First-principles data

Within PBEsol + Landauer transport, the bcc-Mo Σ5 (001) twist grain boundary containing Sn (occupying Mo lattice sites, 1.01 solutes per nm²) (remark: the same calculation in r2SCAN missed its lab check on pure metals' clean boundaries; may not be converged) is found to have a specific resistance added to the clean boundary's of 0.010 fΩ m², a specific resistance of 1.08 fΩ m², a mean electron reflection probability of 57.9 % and a Landauer conductance per area of 0.5363 ×10¹⁵ S/m².

Cu segregated to the Σ3 (111)[1-10] symmetric tilt GB in body-centred cubic W (interstitially segregated, 5.75 solute atoms per square nanometre) was studied in PBEsol + Landauer transport (remark: the same calculation in r2SCAN missed its lab check on pure metals' clean boundaries; may not be converged), where its specific resistance added to the clean boundary's equals -0.46 fΩ m², its specific resistance equals 0.952 fΩ m², its mean electron reflection probability equals 46.9 % and its Landauer conductance per area equals 0.4930 ×10¹⁵ S/m².

Within LAK + Landauer transport, interstitial F at the Σ9 (221)[1-10] symmetric tilt grain boundary in fluorite CoSi2 (GB solute coverage = 0.79 atoms nm⁻²) (remark: the same calculation in r2SCAN missed its lab check on pure metals' clean boundaries; the solute changed the boundary's structure; may not be converged) is found to have a specific resistance added to the clean boundary's of 0.67 fΩ m².

phosphorus substituted for silicon at the (111) twin boundary in MnP-structured NiSi (GB solute coverage = 0.88 atoms nm⁻²) was studied in r2SCAN + Landauer transport (remark: this method missed its lab check on pure metals' clean boundaries; may not be converged), where its specific resistance added to the clean boundary's equals -0.010 fΩ m², its specific resistance equals 1.55 fΩ m², its mean electron reflection probability equals 48.6 % and its Landauer conductance per area equals 0.3146 ×10¹⁵ S/m².

a CsCl-type NiAl bicrystal with W-for-Ni substitution at its Σ5 (210)[001] symmetric tilt boundary (GB solute coverage = 1.36 atoms nm⁻²) was studied in LAK + Landauer transport (remark: the same calculation in r2SCAN missed its lab check on pure metals' clean boundaries; may not be converged), where its specific resistance added to the clean boundary's equals 0.239 fΩ m², its specific resistance equals 1.09 fΩ m², its mean electron reflection probability equals 52.5 % and its Landauer conductance per area equals 0.4816 ×10¹⁵ S/m².

Co at the Σ5 (310)[001] symmetric tilt grain boundary in fcc Ir (substituting for Ir, 1.07 solute atoms per nm²) was studied in r2SCAN + Landauer transport (remark: this method missed its lab check on pure metals' clean boundaries; the solute hardly binds there; the solute's site lies off the boundary plane; what a magnetic solute adds depends strongly on the functional; the functionals differ on the solute's moment; may not be converged), where its specific resistance added to the clean boundary's equals 0.018 fΩ m², its specific resistance equals 0.807 fΩ m², its mean electron reflection probability equals 62.3 % and its Landauer conductance per area equals 0.7713 ×10¹⁵ S/m².

Within r2SCAN + Landauer transport, W substituting for Ru at the Σ3 (111)[1-10] symmetric tilt grain boundary in CsCl-type RuAl (GB solute coverage = 1.62 atoms nm⁻²) (remark: this method missed its lab check on pure metals' clean boundaries; may not be converged) is found to have a specific resistance added to the clean boundary's of 0.12 fΩ m², a specific resistance of 1.62 fΩ m², a mean electron reflection probability of 69.3 % and a Landauer conductance per area of 0.4266 ×10¹⁵ S/m².

Within LAK + Landauer transport, Si-decorated Σ27 (115)[1-10] STGB in face-centered cubic Cu (occupying Cu lattice sites, 3.01 solutes per nm²) (remark: the same calculation in r2SCAN missed its lab check on pure metals' clean boundaries; may depend on the cell's size; may not be converged; the boundary changed form in its last relaxation) is found to have a specific resistance added to the clean boundary's of 0.166 fΩ m², a specific resistance of 0.291 fΩ m², a mean electron reflection probability of 24.7 % and a Landauer conductance per area of 0.8487 ×10¹⁵ S/m².